{"compound": "trigonal SSe2Y3", "space_group": "P-3m1, #164", "method": "r²SCAN", "interband ε2 (3 eV)": 1.5, "interband ε2 (5 eV)": 4.9}
{"compound": "NaLiCeS3", "space_group": "P21/m", "method": "r2SCAN shifted to the HSE06 gap", "calculated onset above band gap [eV]": 0.24, "onset of direct absorption at 10 per μm [eV]": 2.48, "direct absorption at 589 nm [per μm]": 0.00, "efficiency of an ideal solar cell 0.5 μm thick by direct absorption [%]": 14.5}